## amorphous HfO2 surface with an OH density of 6.7 nm⁻², trimethylgallium adsorbed on a full inhibitor layer of aniline (bound by aniline + OH* → C6H6N* + H2O; 4.2 per nm²), less one molecule per cell,, 10 Pa gas pressure, 1.19 nm² cell
transition-state theory on rev-vdW-DF2//r2SCAN+rVV10 results
remark: not checked against measurements; one patch of a glass that a learned potential made; with estimated vibrations
log10(θ) at adsorption-desorption equilibrium for the intact molecule, 250 °C, reactions ignored: -7.4